Computed values

Calculations on the Hf vacancy on Al-terminated D022 Al3Hf(112) (top atoms shifted to the lowest form found in the cut's own cell) with r2SCAN (remark: not checked against measurements; may not be converged with the cell's size) yield a magnitude of the saddle's imaginary frequency (along [11-1]) of 1.5 THz.

With r2SCAN on r2SCAN+rVV10 geometries, we obtain for an O atom (in C4O4W; bonded to C, and to 3 Mo of the surface) of the adsorbed product of the step W(CO)5* → W(CO)4* + CO* (earlier: W(CO)6 dissociates at its bond to CO) on clean Mo(110) (0.89 nm⁻² coverage) (remark: the product may have lower forms) a Bader charge of O (ground state) of -1.16 e, a Bader charge of O (with the core hole, counting its charge) of -0.77 e and an adsorbate's gain of Bader electrons with the core hole (which overstates the charge transfer) of 0.83.

Calculations on wurtzite Al0.67Sc0.33N with Zn on 2.08% of the cation sites and Hf on 2.08% of the cation sites (stress-free, one quasi-random Al30Sc16HfZnN48 cell, single domain) with PBEsol (remark: the same calculation in r2SCAN+rVV10 missed its lab check) yield a piezoelectric constant d33 of 33.7 pm/V, a piezoelectric constant d31 of -11.9 pm/V, a piezoelectric constant d15 of -2.5 pm/V and a piezoelectric constant d33,f of a clamped film (along c) of 15.87 pm/V.

Calculations on the reaction TiCpCl3* + H* → TiCl3* + CpH* on Si-terminated C49-TiSi2(021) (axes a < c < b) with r2SCAN+rVV10//rev-vdW-DF2 (remark: the same calculation in rev-vdW-DF2 missed its lab check; only an estimate, as no saddle converged) yield an activation barrier from the separately adsorbed reactants of 1.71 eV.

Calculations on a Cu interstitial (Cuᵢ) in α-quartz germanium(IV) oxide with r2SCAN with HSE06 band edges (remark: a lower state may be missing; less sure for a partly filled d or f shell; an unsure finite-size correction; the host's gap may be too narrow) yield a transition level above valence band (+2/+1) of 1.98 eV and a transition level below conduction band (+2/+1) of 3.51 eV.

With r2SCAN, we obtain for an In atom (bonded to 6 O; 2.85 Å from the defect) at interstitial H (charge +1; as a hydroxyl; nearest metals Ga at 2.3 Å, In at 2.5 Å, In at 2.8 Å, In at 3.1 Å and Zn at 3.2 Å) in non-crystalline InGaZnO₄ formed by cooling at 3 kelvin per picosecond (remark: such values missed their lab check, which had only other elements; a learned potential made the glass) a quadrupole coupling C_Q of ¹¹⁵In of 184 MHz and a field-gradient asymmetry η of 0.73.

With PBEsol on r2SCAN+rVV10 geometries, we obtain for an MFM capacitor at 0 V (ferroelectric: tetragonal P4mm PbTiO₃ (001), both electrodes: Pt (001)) (17 cation planes thick, ending in PbO, fcc Pt strained to fit the film, abrupt single-domain model, with Sr in place of all the outermost cations at its top interface) (remark: not checked against measurements; carriers spilled into the film in r2SCAN+rVV10, so barriers and fields reflect a pinned band edge, not the interface) a difference between the polarities in the two interfaces' mean electron barrier (polarized up minus down) of -0.70 eV.

With r2SCAN ΔSCF on r2SCAN+rVV10 geometries, we obtain for an N atom (bonded to 2 C and Mo; N-C 1.45 to 1.46 Å, N-Mo 2.00 Å) of intact adsorbed Mo(NMe2)4 on O-precovered Ru(0001) (0.25 ML, hcp sites, 2×2) (0.99 nm⁻² coverage) (remark: its lab check passed, but had no case like this; partly dissociated, with a bond stretched by over 18%) a core-level N 1s binding energy (from the Fermi level, calibrated to one measured line) of 397.79 eV.